## Sn₃Zn₂Te₅ in #166, at 6 GPa
LDA results
density of states within about 0.2 eV of the Fermi energy: 0.188 states/eV per atom